Computed values

When intermetallic YbAg$_{2}$ [I4/mmm, #139] is calculated with r²SCAN, the ε$_{2}$^inter(3 eV) is 6.2 and the ε$_{2}$^inter(5 eV) is 5.8.

When intermetallic Mg$_{4}$Pd$_{3}$Ga [P4/mmm, #123] is calculated with r²SCAN, the ε$_{2}$^inter(3 eV) is 8.2 and the ε$_{2}$^inter(5 eV) is 4.3.

When intermetallic YPd$_{6}$Cu [P4/mmm, #123] is calculated with r²SCAN, the ε$_{2}$^inter(0.5 eV) is 85, the ε$_{2}$^inter(0.75 eV) is 55, the ε$_{2}$^inter(1 eV) is 31, the ε$_{2}$^inter(1.25 eV) is 22, the ε$_{2}$^inter(1.5 eV) is 19 and the ε$_{2}$^inter(2 eV) is 16.

We ran r²SCAN on the calcium nickel hydride CaNi$_{2}$H$_{6}$ [P6/mmm, #191] and found that its ε$_{2}$^inter(3 eV) is 3.1 and its ε$_{2}$^inter(5 eV) is 4.0.

We ran r²SCAN on intermetallic Ti$_{2}$FeCu [Fm$\bar{3}$m, #225] and found that its ε$_{2}$^inter(0.5 eV) is 33, its ε$_{2}$^inter(0.75 eV) is 30, its ε$_{2}$^inter(1 eV) is 33, its ε$_{2}$^inter(1.25 eV) is 23, its ε$_{2}$^inter(1.5 eV) is 17 and its ε$_{2}$^inter(2 eV) is 14.

We ran r²SCAN on intermetallic SrPdAuGa$_{2}$ [P4/nmm, #129] and found that its ε$_{2}$^inter(3 eV) is 4.1 and its ε$_{2}$^inter(5 eV) is 4.8.

When intermetallic ScZr$_{4}$Zn [P4/mmm, #123] is calculated with r²SCAN, the ε$_{2}$^inter(3 eV) is 15 and the ε$_{2}$^inter(5 eV) is 7.5.

We ran r²SCAN on Hf3Nb2In3 [Immm] and found that its ε$_{2}$^inter(3 eV) is 16 and its ε$_{2}$^inter(5 eV) is 8.7.